Computed values

amorphous InGaZnO4 (a-InGaZnO4), Zn atom (bonded to 4 O; to 5 O without the defect; 2.29 Å from the defect) at an O vacancy holding one H (charge +1; as H on metal; the missing O was bonded to 1 In, 1 Ga and 2 Zn; nearest metals Zn at 2.1 Å, Ga at 2.1 Å, In at 2.1 Å, Zn at 2.3 Å and Zn at 3.3 Å) by r2SCAN (remark: such values missed their lab check; a learned potential made the glass) → ⁶⁷Zn quadrupole coupling constant (C_Q) 29.9 MHz, asymmetry parameter η of the electric field gradient tensor 0.42